Computed values

Calculations on perovskite-structured KTaO₃ (film orientation: (111), biaxial strain: -2%, SG: R3̄m) with DFT-PBEsol (remark: not checked against measurements) yield a strain energy relative to the stress-free cell of 58.4 meV per formula unit and a mean in-plane stress (positive if tensile) of -7.5 GPa.
Calculations on an O vacancy (charge +2; 1.1 Å into the amorphous Al2O3 from the interface at the Ga face (0001) of GaN; nearest its centre are Al at 2.3 Å, Ga at 2.4 Å and O at 2.6 Å) in a stack of Al₂O₃/GaN(0001) interface with PBEsol on HSE06 geometries (remark: atoms' shifts narrowly missed their lab check; one small model of the interface; the glass has partly ordered; includes a wider rearrangement of the stack) yield an initial-state Al 2p binding-energy shift caused by the defect (one atom 3.5 Å from the defect's centre, the 2nd highest in value of 3 sorts there) of 0.44 eV, an initial-state Al 2p binding-energy shift caused by the defect (one atom 3.5 Å from the defect's centre, the highest in value of 3 sorts there) of 0.94 eV, an initial-state O 1s binding-energy shift caused by the defect (one atom 3.5 Å from the defect's centre) of 0.86 eV, an initial-state Ga 2p binding-energy shift caused by the defect (one atom 3.5 Å from the defect's centre) of 0.65 eV and an initial-state N 1s binding-energy shift caused by the defect (one atom 3.5 Å from the defect's centre) of 0.67 eV.